DFT results

Task: estimate the hybrid DFT (HSE06) result for a substitutional Mn impurity at the Ga site (MnGa) in cubic GaAs (charge -1, spin 5/2, about Td symmetry, nucleus: Mn with 4 As at 2.51 Å, part of the defect and with the most spin) (remark: transition-metal guests' couplings missed their lab check; the orbital term is left out, and may be large).
Answer: smallest-magnitude principal value of the ⁵⁵Mn hyperfine tensor -67.5 MHz, intermediate-magnitude principal value of the ⁵⁵Mn hyperfine tensor -67.5 MHz, ⁵⁵Mn hyperfine matrix eigenvalue with the largest absolute value -67.5 MHz and core-polarisation part of the ⁵⁵Mn Fermi contact term -224 MHz